DFT results

According to harmonic transition-state theory on RPBE//rev-vdW-DF2, the reaction HfHCpCl* → HfCpCl* + H* on Hf/N-terminated HfN(100) has a log10(k1/s⁻¹), forward step, T = 200 °C of 2.9, a log10(k1/s⁻¹), forward step, T = 300 °C of 4.7, a log10(k1/s⁻¹), forward step, T = 400 °C of 6.0 and a base-10 logarithm of the per-site reverse rate constant in s⁻¹ at 300 °C and unit coverages of 8.8.

According to harmonic transition-state theory on rev-vdW-DF2, the reaction SiF3CH3* → CH3* + SiF3* on Mo/Si-terminated tetragonal MoSi2(110) (remark: this method missed its lab check on barriers; DFT didn't follow the whole path) has a log10(k1/s⁻¹), forward step, T = 200 °C of 2.2, a log10(k1/s⁻¹), forward step, T = 300 °C of 3.7, a log10(k1/s⁻¹), forward step, T = 400 °C of 4.8, a base-10 logarithm of the per-site reverse rate constant in s⁻¹ at 300 °C and unit coverages of 2.4 and a log10 of the fraction of gas-phase collisions with the surface that lead to reaction at 300 °C of -8.8.

At the harmonic transition-state theory on rev-vdW-DF2 level, the reaction COOH* → CO2* + H* on Al/Ru-terminated RuAl(110) (remark: this method missed its lab check on barriers) shows a log10(k1/s⁻¹), forward step, T = 200 °C of 5.1, a log10(k1/s⁻¹), forward step, T = 300 °C of 6.5, a log10(k1/s⁻¹), forward step, T = 400 °C of 7.6 and a base-10 logarithm of the per-site reverse rate constant in s⁻¹ at 300 °C and unit coverages of 2.7.

According to harmonic transition-state theory on optB88-vdW//rev-vdW-DF2, the reaction SiH4* → SiH3* + H* on Ni-terminated δ-Ni2Si(100) (axes b < a < c) precovered with 13.4 Si per nm² (1.05 nm² cell) (remark: the same calculation in rev-vdW-DF2 missed its lab check on clean surfaces' barriers; the surface itself rearranges) has a log10(k1/s⁻¹), forward step, T = 200 °C of 4.4, a log10(k1/s⁻¹), forward step, T = 300 °C of 5.6, a log10(k1/s⁻¹), forward step, T = 400 °C of 6.5, a base-10 logarithm of the per-site reverse rate constant in s⁻¹ at 300 °C and unit coverages of -3.1 and a log10 of the fraction of gas-phase collisions with the surface that lead to reaction at 300 °C of -5.3.

According to harmonic transition-state theory on optB88-vdW//rev-vdW-DF2, the reaction Rh(CH2CHCH2)3* + O* → Rh(CH2CHCH2)2(CH2CHCH)* + OH* on Rh(111) precovered with 10.2 O per nm² (1.57 nm² cell) (remark: the same calculation in rev-vdW-DF2 missed its lab check on clean surfaces' barriers; an adsorbed state may be short-lived; may be too fast, as any rise to the separated fragments isn't counted) has a log₁₀(k1/s⁻¹), forward step, per site with θ = 1 for each adsorbed reactant, T = 200 °C of -4.2, a log₁₀(k1/s⁻¹), forward step, per site with θ = 1 for each adsorbed reactant, T = 300 °C of -1.1 and a log₁₀(k1/s⁻¹), forward step, per site with θ = 1 for each adsorbed reactant, T = 400 °C of 1.0.

At the harmonic transition-state theory on optB88-vdW//rev-vdW-DF2 level, the elementary step N2H4* + F* ⟶ NH2NH* + HF* on F-precovered Ir(111) at 7.8 F per nm² (slab cell with a surface area of 1.03 nm²) (remark: the same calculation in rev-vdW-DF2 missed its lab check on clean surfaces' barriers; a lower minimum lies just before the saddle; may be too fast, as any rise to the separated fragments isn't counted) shows a log₁₀(k1/s⁻¹), forward step, per site with θ = 1 for each adsorbed reactant, T = 200 °C of 6.9, a log₁₀(k1/s⁻¹), forward step, per site with θ = 1 for each adsorbed reactant, T = 300 °C of 8.0 and a log₁₀(k1/s⁻¹), forward step, per site with θ = 1 for each adsorbed reactant, T = 400 °C of 8.8.

At the harmonic transition-state theory on r2SCAN+rVV10//rev-vdW-DF2 level, the reaction Ti(N(CH3)2)2Cl2* → Ti(N(CH3)2)Cl2* + N(CH3)2* on Si-terminated C54-TiSi2(111) precovered with 8.8 Cl per nm² (slab cell with a surface area of 1.36 nm²) (remark: the same calculation in rev-vdW-DF2 missed its lab check on clean surfaces' barriers; the surface itself rearranges; the layer rearranges into a lower form than its reference; counts from the reactant's rearranged layer; the top may be too high, as its layer is in a higher form than the reactant's; the search may have missed a lower arrangement of the layer; may include a further rebuilding of the surface; DFT didn't follow the whole path; may be too fast, as any rise to the separated fragments isn't counted) shows a log10(k1/s⁻¹), forward step, T = 200 °C of -36.5, a log10(k1/s⁻¹), forward step, T = 300 °C of -28.8 and a log10(k1/s⁻¹), forward step, T = 400 °C of -23.3.

According to harmonic transition-state theory on r2SCAN+rVV10//rev-vdW-DF2, hydrogen transfer from cyclo[C(CH3)(SiH3)CHCHCHCH]* to the Si-terminated ZrSi2(021) surface (axes c < a < b), giving cyclo[C(CH3)(SiH2)CHCHCHCH]* + H* (remark: the same calculation in rev-vdW-DF2 missed its lab check on barriers) has a log10(k1/s⁻¹), forward step, T = 200 °C of 11.2, a log10(k1/s⁻¹), forward step, T = 300 °C of 11.6, a log10(k1/s⁻¹), forward step, T = 400 °C of 11.8, a base-10 logarithm of the per-site reverse rate constant in s⁻¹ at 300 °C and unit coverages of 2.0 and a log10 of the fraction of gas-phase collisions with the surface that lead to reaction at 300 °C of 0.0.

According to harmonic transition-state theory on RPBE//rev-vdW-DF2, CH3CHCH2* → CH2CHCH2* + H* on Pt(111) has a log10(k1/s⁻¹), forward step, T = 200 °C of 3.3, a log10(k1/s⁻¹), forward step, T = 300 °C of 4.9, a log10(k1/s⁻¹), forward step, T = 400 °C of 6.0, a base-10 logarithm of the per-site reverse rate constant in s⁻¹ at 300 °C and unit coverages of 5.1 and a log10 of the fraction of gas-phase collisions with the surface that lead to reaction at 300 °C of -8.9.

At the harmonic transition-state theory on rev-vdW-DF2 level, the elementary step AlBrI3* → AlI3* + Br* on D0₂₃-type ZrAl3(110) with Al termination (remark: this method missed its lab check on barriers; only an estimate, as no saddle converged; further bonds break past the saddle) shows a log10(k1/s⁻¹), forward step, T = 200 °C of 6.5, a log10(k1/s⁻¹), forward step, T = 300 °C of 7.6, a log10(k1/s⁻¹), forward step, T = 400 °C of 8.3 and a base-10 logarithm of the per-site reverse rate constant in s⁻¹ at 300 °C and unit coverages of -3.2.

According to harmonic transition-state theory on rev-vdW-DF2, N2O* → N2* + O* on Ru(0001) at a precoverage of 1.3 COD per nm² (1.59 nm² cell, cod: 1,5-cyclooctadiene) (remark: this method missed its lab check on clean surfaces' barriers) has a log10(k1/s⁻¹), forward step, T = 200 °C of 12.1, a log10(k1/s⁻¹), forward step, T = 300 °C of 12.4, a log10(k1/s⁻¹), forward step, T = 400 °C of 12.5, a base-10 logarithm of the per-site reverse rate constant in s⁻¹ at 300 °C and unit coverages of -11.5 and a log10 of the probability of reaction per impinging gas molecule at 300 °C, provided the layer does not block it of 0.0.

At the harmonic transition-state theory on optB88-vdW//rev-vdW-DF2 level, the CH2* → CH* + H* step on a η2-CuAl(001) slab with Al/Cu termination, Miller indices referred to axes b < c < a (remark: the same calculation in rev-vdW-DF2 missed its lab check on barriers) shows a log10(k1/s⁻¹), forward step, T = 200 °C of -3.6, a log10(k1/s⁻¹), forward step, T = 300 °C of -0.7, a log10(k1/s⁻¹), forward step, T = 400 °C of 1.4 and a base-10 logarithm of the per-site reverse rate constant in s⁻¹ at 300 °C and unit coverages of 2.7.

At the harmonic transition-state theory on optB88-vdW//rev-vdW-DF2 level, the dissociation of adsorbed Co(CO)3(NO) into adsorbed Co(CO)2(NO) and CO on Si-terminated CoSi2(111) with 5.4 preadsorbed Co atoms per nm² (slab cell with a surface area of 1.12 nm²) (remark: the same calculation in rev-vdW-DF2 missed its lab check on clean surfaces' barriers; an adsorbed state may be short-lived; it may split as it lands; no saddle was found on the path; may be too fast, as any rise to the separated fragments isn't counted) shows a log10(k1/s⁻¹), forward step, T = 200 °C of 12.8, a log10(k1/s⁻¹), forward step, T = 300 °C of 12.9 and a log10(k1/s⁻¹), forward step, T = 400 °C of 13.0.

At the harmonic transition-state theory on RPBE//rev-vdW-DF2 level, HCHO* → HCO* + H* on Mo(110) already carrying 10.7 × 10¹⁴ O adatoms/cm² (slab cell with a surface area of 1.12 nm²) (remark: the layer has a lower arrangement that the search missed) shows a log10(k1/s⁻¹), forward step, T = 200 °C of 4.8, a log10(k1/s⁻¹), forward step, T = 300 °C of 6.3 and a log10(k1/s⁻¹), forward step, T = 400 °C of 7.3.

At the harmonic transition-state theory on optB88-vdW//rev-vdW-DF2 level, the reaction Si2H6* → 2 SiH3* on Ni/Si-terminated NiSi(111) precovered with 1.9 acac per nm² (1.54 nm² cell, acac: acetylacetonate) (remark: the same calculation in rev-vdW-DF2 missed its lab check on clean surfaces' barriers; the path may rise further; only an estimate, as no saddle converged) shows a log10(k1/s⁻¹), forward step, T = 200 °C of 4.7, a log10(k1/s⁻¹), forward step, T = 300 °C of 5.6, a log10(k1/s⁻¹), forward step, T = 400 °C of 6.3, a base-10 logarithm of the per-site reverse rate constant in s⁻¹ at 300 °C and unit coverages of -2.7 and a log10 of the probability of reaction per impinging gas molecule at 300 °C, provided the layer does not block it of -4.6.

According to harmonic transition-state theory on r2SCAN+rVV10//rev-vdW-DF2, WCl5* dissociation into WCl4* and Cl* on the Si-terminated (112) surface of tetragonal WSi2 with 18.5 preadsorbed W atoms per nm² (slab cell with a surface area of 1.24 nm²) (remark: the same calculation in rev-vdW-DF2 missed its lab check on clean surfaces' barriers; an adsorbed state may be short-lived; it may split as it lands; the layer is metastable; the saddle is mainly another motion than the bond's breaking; may be too fast, as any rise to the separated fragments isn't counted; further bonds break past the saddle) has a log10(k1/s⁻¹), forward step, T = 200 °C of 12.1, a log10(k1/s⁻¹), forward step, T = 300 °C of 12.2 and a log10(k1/s⁻¹), forward step, T = 400 °C of 12.3.

According to harmonic transition-state theory on optB88-vdW//rev-vdW-DF2, dissociation of adsorbed Al(acac)(CH3)2 into adsorbed Al(acac)(CH3) and CH3 on Cu(111) (acac: acetylacetonate) (remark: the same calculation in rev-vdW-DF2 missed its lab check on barriers) has a log10(k1/s⁻¹), forward step, T = 200 °C of 4.2, a log10(k1/s⁻¹), forward step, T = 300 °C of 5.5, a log10(k1/s⁻¹), forward step, T = 400 °C of 6.4, a base-10 logarithm of the per-site reverse rate constant in s⁻¹ at 300 °C and unit coverages of 5.6 and a log10 of the fraction of gas-phase collisions with the surface that lead to reaction at 300 °C of -4.0.

At the harmonic transition-state theory on RPBE//rev-vdW-DF2 level, the reaction RhCl(CO)2* → RhCl(CO)* + CO* on Al/Rh-terminated RhAl(110) precovered with 15.8 Rh per nm² (1.01 nm² cell) (remark: the surface itself rearranges; may be too fast, as any rise to the separated fragments isn't counted) shows a log10(k1/s⁻¹), forward step, T = 200 °C of 10.7, a log10(k1/s⁻¹), forward step, T = 300 °C of 11.1, a log10(k1/s⁻¹), forward step, T = 400 °C of 11.4 and a log10 of the fraction of gas-phase collisions with the surface that lead to reaction at 300 °C of 0.0.

According to harmonic transition-state theory on rev-vdW-DF2, the reaction Ni(CH3C(O)CHC(CH2)O)(acac)* → Ni(acac)* + CH3C(O)CHC(CH2)O* on Al-terminated NiAl(100) (acac: acetylacetonate) (remark: this method missed its lab check on barriers; the barrier may be far too high, as the path may not begin at the reactant's lowest pose) has a log10(k1/s⁻¹), forward step, T = 200 °C of 5.3, a log10(k1/s⁻¹), forward step, T = 300 °C of 6.8, a log10(k1/s⁻¹), forward step, T = 400 °C of 7.9 and a base-10 logarithm of the per-site reverse rate constant in s⁻¹ at 300 °C and unit coverages of -2.8.

At the harmonic transition-state theory on optB88-vdW//rev-vdW-DF2 level, the reaction Sc(Me-amd)Cp2* → ScCp2* + Me-amd* on Al/Sc-terminated Al3Sc(111) precovered with 10.3 Sc per nm² (2.03 nm² cell, Me-amd: N,N'-dimethylacetamidinate) (remark: the same calculation in rev-vdW-DF2 missed its lab check on clean surfaces' barriers; the program warned about an electronic state; an adsorbate's ring lies on the surface, and has nearly left its metal; an adsorbed state may be short-lived; it may split as it lands; the barrier may be far too high, as the path may not begin at the reactant's lowest pose; may be too fast, as any rise to the separated fragments isn't counted) shows a log10(k1/s⁻¹), forward step, T = 200 °C of 1.9, a log10(k1/s⁻¹), forward step, T = 300 °C of 3.9 and a log10(k1/s⁻¹), forward step, T = 400 °C of 5.3.

At the harmonic transition-state theory on optB88-vdW//rev-vdW-DF2 level, the reaction Cu(acac)2* → Cu(CH3C(O)CHC(CH2)O)(acac)* + H* on Al-terminated θ-CuAl2(001) precovered with 1.6 CH3CH(CH2)CH3 per nm² (1.83 nm² cell, acac: acetylacetonate) (remark: the same calculation in rev-vdW-DF2 missed its lab check on clean surfaces' barriers; the surface itself rearranges; a bond is so stretched that an adsorbate may be little more than its pieces; the layer rearranges into a lower form than its reference; an adsorbed state may be short-lived; it may split as it lands; counts from the reactant's rearranged layer; may be too fast, as any rise to the separated fragments isn't counted) shows a log10(k1/s⁻¹), forward step, T = 200 °C of 3.0, a log10(k1/s⁻¹), forward step, T = 300 °C of 4.5 and a log10(k1/s⁻¹), forward step, T = 400 °C of 5.7.

According to harmonic transition-state theory on RPBE//rev-vdW-DF2, the reaction Si(CH3)3(OCH(CH2N(CH3)2)(CH3))* → dmap* + Si(CH3)3* on Ni(111) (dmap: 1-dimethylamino-2-propoxide) (remark: the reactant is unbound in this method, so this means little) has a log10(k1/s⁻¹), forward step, T = 200 °C of -11.5, a log10(k1/s⁻¹), forward step, T = 300 °C of -7.5 and a log10(k1/s⁻¹), forward step, T = 400 °C of -4.7.

According to harmonic transition-state theory on rev-vdW-DF2, the reaction SiH4* → SiH3* + H* on Si-terminated TaSi2(10-12) precovered with 7.9 CH3 per nm² (1.53 nm² cell) (remark: this method missed its lab check on clean surfaces' barriers; the surface itself rearranges; the layer rearranges into a higher form than its reference, and a lower one may exist; it may split as it lands; the layer has a lower arrangement that the search missed) has a log10(k1/s⁻¹), forward step, T = 200 °C of 11.2, a log10(k1/s⁻¹), forward step, T = 300 °C of 11.5 and a log10(k1/s⁻¹), forward step, T = 400 °C of 11.8.

At the harmonic transition-state theory on rev-vdW-DF2 level, the elementary step cyclo[C(CH3)(SiCl3)CHCHCHCH]* → cyclo[C(CH3)(SiCl2)CHCHCHCH]* + Cl* on Si-terminated HfSi (210), axes b < c < a (remark: this method missed its lab check on barriers) shows a log10(k1/s⁻¹), forward step, T = 200 °C of 5.1, a log10(k1/s⁻¹), forward step, T = 300 °C of 6.5, a log10(k1/s⁻¹), forward step, T = 400 °C of 7.5, a base-10 logarithm of the per-site reverse rate constant in s⁻¹ at 300 °C and unit coverages of -11.4 and a log10 of the fraction of gas-phase collisions with the surface that lead to reaction at 300 °C of -1.9.

At the harmonic transition-state theory on RPBE//rev-vdW-DF2 level, the reaction AlI3* + NiCl2* → AlClI3* + NiCl* on the Al-terminated Ni2Al3(10-11) surface (remark: further bonds break past the saddle) shows a log₁₀(k1/s⁻¹), forward step, per site with θ = 1 for each adsorbed reactant, T = 200 °C of -3.0, a log₁₀(k1/s⁻¹), forward step, per site with θ = 1 for each adsorbed reactant, T = 300 °C of -0.2 and a log₁₀(k1/s⁻¹), forward step, per site with θ = 1 for each adsorbed reactant, T = 400 °C of 1.7.

According to harmonic transition-state theory on RPBE//rev-vdW-DF2, CH3OH* dissociation into CH3* and OH* on the Si/Ti-terminated Ti5Si3(0001) surface (remark: the program warned about an electronic state) has a log10(k1/s⁻¹), forward step, T = 200 °C of 3.7, a log10(k1/s⁻¹), forward step, T = 300 °C of 5.3, a log10(k1/s⁻¹), forward step, T = 400 °C of 6.5, a base-10 logarithm of the per-site reverse rate constant in s⁻¹ at 300 °C and unit coverages of -17.7 and a log10 of the fraction of gas-phase collisions with the surface that lead to reaction at 300 °C of -6.8.